Computed values

In5AlN6 (P3m1), neutral In vacancy (site 1 of 5), 36-atom cell by GGA-PBE -> total spin moment per cell 3 μ_B, maximum site-projected spin moment 0.500 μ_B
Li7VAs4 (C2/c), Te substituting for As (site 2 of 2), 1 in 8 by GGA-PBEsol -> total spin moment per cell 1 μ_B, maximum site-projected spin moment 0.962 μ_B
ordered TiPtGe0.5Si0.5 (R3m, #160), vanadium substitutional on Ti (10-fold site), under -0.8% of biaxial strain in the (0001) plane ({111} on the underlying cubic axes), 1 in 8 by AM05 -> total spin moment per cell 0.948 μ_B, maximum site-projected spin moment 1.067 μ_B
ScSb3Se4Te2 (Cm, #8), neutral Va_Sb (site 2 of 3), 30-atom cell by r²SCAN+D3(BJ) (remark: doubtful: the moment doesn't fit the electron count, so bands are partly filled on this k-mesh) -> total spin moment per cell 0.598 μ_B, maximum site-projected spin moment 0.057 μ_B
Ti2Si3C5 (P3m1, #156), Ta_Ti (site 2 of 2), 1 in 6 by DFT-LDA (remark: doubtful) -> total spin moment per cell 0.003 μ_B, maximum site-projected spin moment 0.001 μ_B
ordered Sn0.5Ge0.5P2O7 (P1, #1), Si_P (site 3 of 4), 25% Si by GGA-PBE -> total spin moment per cell 1 μ_B, maximum site-projected spin moment 0.219 μ_B
Ga6PAs5 (P3m1, #156), neutral Va_As (site 2 of 5), 36-atom cell by r2SCAN meta-GGA (remark: doubtful: the moment doesn't fit the electron count, so bands are partly filled on this k-mesh) -> total spin moment per cell 0.870 μ_B, maximum site-projected spin moment 0.091 μ_B
LaLuTa2O8 (C2, #5), neutral Ta_i, 24-atom cell by GGA-PBE -> total spin moment per cell 1 μ_B, maximum site-projected spin moment 0.501 μ_B
Ga2Al2GeO8 (C2/m, #12), N_O (next to 1 Ga and 2 Ge), 1 in 16 by r²SCAN+rVV10 -> total spin moment per cell 1 μ_B, maximum site-projected spin moment 0.641 μ_B
ordered TiNCl0.5Br0.5 (R3m, #160), neutral Va_Ti (site 2 of 2), 24-atom cell by PBE+D3(BJ) (remark: doubtful) -> total spin moment per cell 0.248 μ_B, maximum site-projected spin moment 0.033 μ_B
La3YO6 (Cm), neutral La vacancy (site 2 of 3), 30-atom cell by r²SCAN+rVV10 -> total spin moment per cell 3 μ_B, maximum site-projected spin moment 0.349 μ_B
WV3O8 (Pmm2, #25), N_O (site 5 of 6), 12.5% N by HSEsol -> total spin moment per cell 3.999 μ_B, maximum site-projected spin moment 1.536 μ_B